DFT results

## Au₄Mn₃ (I4/mmm)
AM05 results
remark: not the ground state; doubtful: it includes the strain energy of another functional's geometry
ΔEf: 0.09 eV per atom

## Al₈Fe₄Lu (I4/mmm), neutral Al-on-Fe antisite, 26-site supercell
vdW-DF-C09 results
density of states within about 0.4 eV of the Fermi energy: 0.542 states/eV per atom
spin polarisation near the Fermi level: -18.79 %
cell spin magnetic moment: 7.789 μ_B
highest spin magnetic moment among all atomic sites: 1.493 μ_B